transition-state theory on optB88-vdW//r²SCAN+rVV10 (no better than guessing on published processes) run on bare Ru(0001) vs. methylated amorphous SiO2 standing in for SiOCH, σ(Si-CH3) = 2.8 nm⁻², σ(OH) = 1.4 nm⁻², initial uptake of (1-ethyl-1,4-cyclohexadiene)(ethylbenzene)ruthenium after the inhibitor aniline (100 Pa; a full layer wherever it stays), under 10 Pa of precursor (remark: r2SCAN+rVV10 missed its lab check on sticking probabilities; first steps on ideal surfaces, not a film's selectivity; one patch of a glass that a learned potential made; the limits are for a further step that takes 1 s or no time; the slab may have a lower form; this approach missed its lab check on selectivity; uptake on Ru(0001) is rough; uptake on SiOCH is rough) finished: lower bound on log10(r_uptake on Ru(0001) / r_uptake on SiOCH) at 150 °C = 1.1, lower bound on log10(r_uptake on Ru(0001) / r_uptake on SiOCH) at 250 °C = 1.3, lower bound on log10(r_uptake on Ru(0001) / r_uptake on SiOCH) at 350 °C = 1.5, maximum log10 ratio of uptake rates, Ru(0001) over SiOCH, at 150 °C (upper bound) = 3.1, maximum log10 ratio of uptake rates, Ru(0001) over SiOCH, at 250 °C (upper bound) = 5.5, maximum log10 ratio of uptake rates, Ru(0001) over SiOCH, at 350 °C (upper bound) = 6.3